DFT results

Crystal; Space group; Functional; Magnetic moment [μB/atom]
Gd₂CF₂; P3̄m1; r²SCAN+rVV10; 0.0